Calculated properties

tmeda adsorbed on Ni-terminated δ-Ni2Si(100) (axes b < a < c), tmeda: tetramethylethylenediamine by rev-vdW-DF2 => shortest adsorbate-to-substrate N–Ni bond distance 2.06 Å, d_max(C-N) within the adsorbate 1.50 Å, C–C bond length in the adsorbate 1.53 Å